DFT results

Task: estimate the DFT-r2SCAN result for MnCo2Se3 (I-4m2).
Answer: formation energy per atom -0.50 eV/atom